DFT results

## amorphous indium gallium oxide with an atomic In:Ga ratio of 1:2, O atom (neighbours Ga at 1.83 Å (which has 4 O), In at 2.08 Å (5 O), In at 2.20 Å (6 O)), quenched, defect-free, sample ID 3, 1 eV broadening applied, energy calibrant: measured ZnO peak
r²SCAN with a full core hole results
remark: such values missed their lab check; a learned potential made the glass
O K-edge XANES onset energy at σ = 0.25 Mb: 531.89 eV
center of gravity of the O K-edge absorption from 528 to 548 eV: 538.29 eV
oxygen K-edge absorption peak energy (1st of 2 peaks): 533.6 eV
O K-edge photoabsorption peak location (no. 2 of 2): 537.3 eV

## zinc-blende BN, (Si_B–Hᵢ) defect complex, spin-1/2 defect with charge +1 in a roughly C_3v configuration
r²SCAN on HSE06 geometries results
remark: this charge is never the stable one
summed spin population Σρ(B): 0.10 electrons
summed spin population Σρ(H): 0.46 electrons
summed spin population Σρ(N): 0.41 electrons
summed spin population Σρ(Si): 0.03 electrons

## Mn-for-Si substitution at the CSL interface of tetragonal MoSi₂(110) and TiN(111) (N-terminated), solute replacing Si, d = 0.9 Å from the interface plane, solute density 1/0.71 nm⁻², coincidence cell 4:9, twist 0.1°, ε(TiN) = 0.9%, 0.6%
DFT (r2SCAN) results
remark: not checked against measurements; an idealized interface, with no sites tried inside the TiN; the solute relaxes over 1 Å off that site
E_seg vs. substitutional solute in bulk MoSi₂ (E_seg < 0: segregation favored): -0.95 eV

## alpha-Al₂O₃, (C_Al–Cl_O) defect complex, defect charge +1, electron spin 1/2, point symmetry ~C1
PBEsol on HSE06 geometries results
summed spin population Σρ(Al): 0.05 electrons
summed spin population Σρ(C): 0.64 electrons
summed spin population Σρ(Cl): 0.06 electrons
summed spin population Σρ(O): 0.24 electrons

## tetragonal rutile SnO₂, vanadium on the Sn site, M_tot = 1 μ_B at q = 0, M_tot = 2 μ_B at q = -1
DD-r²SCAN results
remark: such values missed their lab check
Eem for electron capture at q = 0 (vertical, if radiative): 0.06 eV
vertical photoionisation energy for electron release from charge state -1: 1.92 eV
vertical PL energy, valence band hole captured by the defect at q = -1: 2.06 eV
vertical photoionisation energy for hole release from charge state 0: 3.93 eV

## amorphous indium zinc oxide with an atomic In:Zn ratio of 1:3, Zn atom (bonded to 4 O; 2.50 Å from the defect) at an O vacancy (charge +2; the missing O was bonded to 2 In and 2 Zn; nearest metals Zn at 2.1 Å, Zn at 2.5 Å, In at 2.5 Å, Zn at 2.9 Å and In at 2.9 Å)
DFT (r2SCAN) results
remark: not checked against measurements; a learned potential made the glass; includes a lasting rearrangement of the glass; without the cell's charged background, about 0.2 eV higher per unit of positive charge; with the core hole its sign may differ
initial-state chemical shift of the Zn 1s binding energy from its mean in the defect-free film: 0.62 eV
initial-state zinc 1s core-electron binding energy minus that of the same atom without the defect: 0.10 eV

## stibnite Sb₂S₃ (#62), N_S defect, Wyckoff position 4c, coordinated by 3 Sb at an average distance of 2.75 Å, most favourable growth conditions, Δμ_N = -1.03 eV and Δμ_S = -0.53 eV relative to the elemental phases
r²SCAN+rVV10 with HSE06 band edges results
remark: a lower state may be missing; not checked against measurements
ΔEf(q = -1) with the Fermi energy at the VBM: 3.37 eV
energy of defect formation with the Fermi level at the gap centre: 2.46 eV

## (001) surface of SnF₄, reaction SnBr3* + F* → Sn vacancy + SnFBr3(g) at a top Sn atom (originally bonded to 6 F), simulation cell with a 1.65 nm² cross-section parallel to the surface
RPBE//r²SCAN+rVV10 results
remark: not checked against measurements; a state may be metastable
desorption energy (E_des) of the etch product: -0.29 eV